First-principles data

CoTi2, (001)-cut slab, approximately 10 Å thick, {100} in cubic notation, with zirconium replacing the outermost titanium
functional: HSE12s
calculated bandgap: 0.0 eV

Ti2CSb (space group #166), neutral oxygen interstitial defect (O_{i}), 28-atom supercell, referenced to the pure elements
functional: GGA-PBEsol
E_f: -2.2 eV

BiPr2O2 (space group #139), (101) surface, 3.8 Å thick layer
functional: r2SCAN meta-GGA
mean density of states in a window of roughly ±0.2 eV centred on E_F: 0.473 states/eV per atom
largest local spin magnetic moment μ_spin: 1.890 μB

Ag4Pd2Ba (space group #139)
functional: SevenNet-l3i5 (machine-learned potential)
mean atomic volume: 21 Å3/atom